Ba2UO2I2F4 (I4/mmm) by DFT (r2SCAN) => calculated energy gap 1.68 eV